Al₂Ga₃InP₆ (No. 6)
functional: PBE
transverse elastic wave velocity in the polycrystal: 3.563 km s⁻¹
elastic-constant Debye temperature T_D: 422.2 K

KHgSb (P63/mmc)
functional: PBE
remark: doubtful: the smearing may have much effect on the result
transverse elastic wave velocity in the polycrystal: 1.397 km s⁻¹
elastic-constant Debye temperature T_D: 139.8 K

GaCe₂Sb₄As (No. 65)
functional: PET-OMat-S (machine-learned potential)
transverse elastic wave velocity in the polycrystal: 1.541 km s⁻¹
elastic-constant Debye temperature T_D: 176.6 K

Nb₃W (No. 10)
functional: LDA
transverse elastic wave velocity in the polycrystal: 1.992 km s⁻¹
elastic-constant Debye temperature T_D: 263.0 K

LuYSi₂O₇ (No. 5)
functional: PBEsol
transverse elastic wave velocity in the polycrystal: 3.489 km s⁻¹
elastic-constant Debye temperature T_D: 498.1 K

GaLaO₃ (No. 74)
functional: PBEsol
transverse elastic wave velocity in the polycrystal: 3.140 km s⁻¹
elastic-constant Debye temperature T_D: 461.2 K

ordered AlSb₀.₅As₀.₅ (No. 115)
functional: LDA
transverse elastic wave velocity in the polycrystal: 2.939 km s⁻¹
elastic-constant Debye temperature T_D: 330.3 K

MgO (F-43m)
functional: PBEsol
transverse elastic wave velocity in the polycrystal: 4.062 km s⁻¹
elastic-constant Debye temperature T_D: 593.4 K
experimental value: MgO (Fm-3m): Debye temperature 946 K (limit as T approaches 0 K); MgO (periclase, Fm-3m): transverse speed of sound 6.01 km/s (298 K, isotropic average from elastic moduli)

ordered Ta₀.₅Nb₀.₅P (No. 25)
functional: PBEsol
transverse elastic wave velocity in the polycrystal: 3.796 km s⁻¹
elastic-constant Debye temperature T_D: 502.4 K

ordered In₁.₅Al₀.₅O₃ (No. 155), ordering with R3 symmetry, 38% of pairs unlike
functional: SevenNet-0 (machine-learned potential)
transverse elastic wave velocity in the polycrystal: 3.090 km s⁻¹
elastic-constant Debye temperature T_D: 449.9 K

Au (Fm-3m)
functional: PBE
transverse elastic wave velocity in the polycrystal: 1.049 km s⁻¹
elastic-constant Debye temperature T_D: 135.0 K
experimental value: transverse speed of sound 1.2 km/s (approximate), Debye temperature 170 K (fcc)

ordered Sn₀.₅Ge₀.₅ (No. 216)
functional: WC
transverse elastic wave velocity in the polycrystal: 2.354 km s⁻¹
elastic-constant Debye temperature T_D: 252.9 K